α-cristobalite SiO₂(101) with a single-silanol density of 4.9 nm⁻², band of the antisymmetric C-H stretch of CH3 bonded to O (4 modes per cell) at the reacting site after the step O-Hf(OMe)3* → O-HfH(OMe)2* + H2C=O (earlier: Hf(OMe)4 monomer binds at O-H and loses OMe as MeOH), in-plane cell area of 1.6 nm² by PBEsol (remark: not checked against measurements; another conformer than in r2SCAN+rVV10; the product may have lower forms; rough, from few k-points) -> infrared intensity (per cell, summed over both in-plane directions) 120 km/mol